Task: estimate the r2SCAN result for BMoTc (space group Cmcm, orthorhombic).
Answer: bulk modulus 318 GPa

Q: What does r2SCAN give for olivine-type Mn2S4Si?
A: The bulk modulus is 61 GPa.

Q: What does r2SCAN give for Al4AuErGe2 (space group R-3m, rhombohedral)?
A: The bulk modulus is 93 GPa.

Task: estimate the PBEsol result for Sm3NiSi2 (space group Pnma).
Answer: bulk modulus 76 GPa

Q: What does r²SCAN+U+rVV10 give for KMnBr3 (space group Pnma)?
A: The bulk modulus is 25 GPa.

Q: What does r2SCAN give for Cl3LiSn (space group R3c, rhombohedral)?
A: The bulk modulus is 13 GPa.

Task: estimate the r2SCAN result for HoPt7Si2 (space group I4/mmm, tetragonal).
Answer: bulk modulus 212 GPa

Task: estimate the r²SCAN+rVV10 result for Ba2LiPd (space group R3m, rhombohedral).
Answer: bulk modulus 15 GPa